Q: What does r²SCAN give for Cs2TlScCl6 (Fm-3m)?
A: The average electron effective mass is 7.72 m0.

Q: What does r2SCAN+U+rVV10 give for RbVBr3 (P63/mmc)?
A: The average electron effective mass is 4.76 m0.

Task: estimate the r2SCAN+rVV10 result for BaAu2GeS4 (I222).
Answer: average electron effective mass 0.33 m0

Task: estimate the r²SCAN result for AuCl (Cmme).
Answer: average electron effective mass 1.12 m0